Task: estimate the hybrid DFT (HSE06) result for the strontium-vacancy pair (SrHf–VO) in monoclinic hafnia (P2<sub>1</sub>/c) (charge +1, spin 1/2, on the O site with 3 Hf at a mean 2.08 Å, about C1 symmetry, nucleus: O with 3 Hf at 2.04 to 2.20 Å, 2.97 Å from the atom with the most spin) (remark: this charge is never the stable one).
Answer: ¹⁷O A<sub>iso</sub> -2.89 MHz, axial component of the ¹⁷O hyperfine tensor, (A∥ − A<sub>iso</sub>)/2 -3.34 MHz, ¹⁷O quadrupole coupling constant 1.34 MHz, η<sub>Q</sub> 0.89, net spin within the atom's Voronoi cell 0.018 electrons and s-projected spin magnetization within the atom's PAW sphere 0.001 electrons

Q: What does PBEsol on HSE06 geometries give for oxygen-site tellurium (TeO) in m-zirconium dioxide (charge -1, spin 1/2, on the O site with 3 Zr at a mean 2.09 Å, about C1 symmetry, nucleus: O with 4 Zr at 2.11 to 2.28 Å, 2.11 Å from the atom with the most spin)?
A: The ¹⁷O A<sub>iso</sub> is 2.55 MHz, the axial component of the ¹⁷O hyperfine tensor, (A∥ − A<sub>iso</sub>)/2 is -5.57 MHz, the ¹⁷O quadrupole coupling constant is -0.47 MHz and the net spin within the atom's Voronoi cell is 0.064 electrons.